Calculated properties

Experimentally, unstrained SiC (4H, P63mc) has a hole mass of 1 m_e (300 K). We ran LDA on 4H-carborundum in P6_3mc (sheared by +1.2% between the [1-100] and [0001] axes) and found that its directional harmonic mean hole mass ⟨1/mh*⟩⁻¹ is 0.728 m_e. We ran rVV10 on C3H7PO2 in P-1 (at 2 GPa) and found that its directional harmonic mean hole mass ⟨1/mh*⟩⁻¹ is 1.865 m_e. We ran HSE06 on Cu2HgSiSeS2Te in Cm (uniaxial strain ε = +1% along [001]) (remark: doubtful) and found that its directional harmonic mean hole mass ⟨1/mh*⟩⁻¹ is 0.709 m_e. When barium orthothiosilicate (Ba2SiS4) in Ama2 is calculated with TPSS, the directional harmonic mean hole mass ⟨1/mh*⟩⁻¹ is 1.299 m_e. When Ca3CdNb2O9 in P-3m1 is calculated with optB86b-vdW (remark: doubtful), the directional harmonic mean hole mass ⟨1/mh*⟩⁻¹ is 1.309 m_e. We ran rVV10 on C18H15NO2 in P2_1 (remark: doubtful: the cell isn't fully relaxed) and found that its directional harmonic mean hole mass ⟨1/mh*⟩⁻¹ is 5.026 m_e. We ran LDA on Pb3ZnS2Se2 in P3m1 and found that its directional harmonic mean hole mass ⟨1/mh*⟩⁻¹ is 0.607 m_e. When C2I4O2Pt2 in C2/c is calculated with r²SCAN+D3(BJ) (remark: doubtful), the directional harmonic mean hole mass ⟨1/mh*⟩⁻¹ is 1.897 m_e. We ran r2SCAN on ordered RbKZnSi0.5Ge0.5 in Cm (Cm site ordering, fraction of unlike pairs = 67%) and found that its directional harmonic mean hole mass ⟨1/mh*⟩⁻¹ is 1.158 m_e and its energy relative to the ordered Amm2 structure is 0.027 meV per atom. We ran r2SCAN on C6H16I2N2Pd in C2/c (at 4 GPa) (remark: doubtful) and found that its directional harmonic mean hole mass ⟨1/mh*⟩⁻¹ is 1.597 m_e. When Sc3Ga2Al3P8 in Cmm2 (+1.6% biaxial strain in the (001) plane) is calculated with LDA, the directional harmonic mean hole mass ⟨1/mh*⟩⁻¹ is 1.620 m_e. When C12H4Cl4S4 in P2_1/c (at 1 GPa) is calculated with r²SCAN+D3(BJ)-ATM, the directional harmonic mean hole mass ⟨1/mh*⟩⁻¹ is 4.834 m_e.